Calculated properties

wurtzite CdSe (P63mc), interstitial K, with chemical potentials relative to the elements of 0 eV for K by r2SCAN+rVV10 with HSE06 band edges + a hydrogenic model with r2SCAN's band mass (remark: a lower state may be missing; not checked against measurements) => formation energy at the VBM for charge state 0 -0.43 eV
amorphous In-Ga-Zn oxide (In:Ga:Zn = 2:3:1), Ga atom (bonded to 4 O; 2.97 Å from the defect) at interstitial H (charge +1; as a hydroxyl; nearest metals Ga at 2.4 Å, In at 2.5 Å, Ga at 2.5 Å, Ga at 2.8 Å and Ga at 3.0 Å) by LAK on r2SCAN geometries (remark: such values missed their lab check; a learned potential made the glass; includes a lasting rearrangement of the glass; the sign means little, as η is near 1) => ⁷¹Ga quadrupolar coupling constant C_Q 7.2 MHz
Ni(PF₃)₄ on the mixed nickel/silicon-terminated NiSi (111) surface by detailed balance with unit sticking on optB88-vdW//rev-vdW-DF2 (remark: the same calculation in rev-vdW-DF2 missed its lab check on binding energies) => log10 of the thermal desorption rate constant k_des in s⁻¹ at 200 °C 9.8, log10 of the thermal desorption rate constant k_des in s⁻¹ at 300 °C 11.0, log10 of the thermal desorption rate constant k_des in s⁻¹ at 400 °C 11.8
MoS2, recoiling S atom, 2H polytype, bonded to 3 Mo, 150-atom cell at 0 K, at r2SCAN+rVV10's lattice, kicked along [0.7 0.3 -1 0.48], 31° from pointing at a bonded neighbour, on a line that passes 0.8 Å from the S atom 4.4 Å ahead, one trajectory after a recoil of 51.4 eV by r2SCAN molecular dynamics => PE at 3.88 fs, referenced to the perfect lattice 5.02 eV, PE at 5.25 fs, referenced to the perfect lattice 9.90 eV, PE at 8.29 fs, referenced to the perfect lattice 20.29 eV, PE at 11.81 fs, referenced to the perfect lattice 18.33 eV, PE at 17.3 fs, referenced to the perfect lattice 13.91 eV, PE at 26.81 fs, referenced to the perfect lattice 22.49 eV
amorphous InZnO_x (In/Zn = 1/5), Zn atom (with a share of the trapped electrons; neighbours O at 1.97, 2.00 and 2.05 Å; nearest metal In at 2.55 Å; 1.98 Å from the defect) at an O vacancy with one H 4.0 Å away (charge -1; as H on metal; the missing O was bonded to 4 Zn; the metals nearest to the vacant site are In at 1.9 Å, Zn at 2.0 Å, Zn at 2.0 Å, Zn at 2.0 Å and In at 3.2 Å) by LAK ΔSCF on r2SCAN geometries (remark: not checked against measurements; a learned potential made the glass; it may ionize in a larger cell; metals trap two of the electrons, and in HSE06 such forms are almost never as stable as charge +1; without the cell's charged background, about 0.2 eV higher per unit of positive charge) => Zn 2p chemical shift in binding energy, referenced to the average of all Zn sites in the defect-free film -0.23 eV
vapor-phase conversion of MoI₄ to Mo(N(CH₃)₂)I3 by ligand exchange with SiH₃N(CH₃)₂ (byproduct SiH₃I) by ωB97M-V//ωB97X-D3(BJ) (remark: not checked against measurements) => Δ‡H at 298 K (triplet PES, referenced to separated reactants) 17.6 kJ/mol
hexagonal GaN, interstitial nitrogen complexed with gallium-site aluminum, most stable configuration of each charge state by DFT-r2SCAN (remark: not checked against measurements) => minimum principal component of the elastic dipole tensor, charge state +1, Fermi level at the valence band maximum (positive for expansion) 9.6 eV, elastic dipole tensor, middle principal component, q = +1, E_F at VBM, positive if the defect expands the lattice 11.7 eV, P_max(q = +1, E_F = E_VBM), largest eigenvalue of the elastic dipole tensor (positive = expansion) 19.5 eV
RuAl (Pm-3m), Sb migration by the vacancy mechanism, on Al's site, paired with a vacancy of Al by optB86b-vdW on r2SCAN geometries (remark: the same calculation in r2SCAN missed its lab check; a structure wasn't relaxed in its final electronic state; the vacancy wasn't relaxed in its final electronic state) => activation energy of diffusion at a fixed vacancy concentration 2.91 eV